Computed values

hexagonal boron nitride, +1.5% uniaxial strain along [0001], other dimensions held
functional: LDA
average electron effective mass: 0.53 mₑ

Li3Na2F5 (space group I4/mmm), +1.5% biaxial strain in the (001) plane
functional: PBE
average electron effective mass: 0.75 mₑ

SnSiO4 (space group P21/c), +1% uniaxial strain along [100]
functional: TPSS
average electron effective mass: 0.28 mₑ

Pb3S2Se (space group I4/mmm), +2.4% biaxial strain in the (001) plane
functional: PBE
average electron effective mass: 0.16 mₑ

AlInS3 (space group Cm)
functional: r2SCAN+D4
average electron effective mass: 0.40 mₑ

Li8PbO6 (octalithium plumbate) (space group R-3)
functional: r2SCAN
average electron effective mass: 0.73 mₑ

NbVO5 (space group Pm)
functional: r2SCAN
remark: doubtful
average electron effective mass: 1.13 mₑ

AlInO3 (space group P6_3/mmc)
functional: LDA
average electron effective mass: 0.28 mₑ

LuLa3O4Cl4 (space group I4mm)
functional: vdW-DF-C09
average electron effective mass: 1.05 mₑ

Sr2AlSbO6 (space group Fm-3m), at 10 GPa
functional: PBE+D4
average electron effective mass: 0.33 mₑ

Cr2NaK3O8 (space group P-3m1)
functional: PBE+U
remark: doubtful
average electron effective mass: 5.96 mₑ

cubic PTO (space group Pm-3m)
functional: LDA
remark: doubtful
average electron effective mass: 0.64 mₑ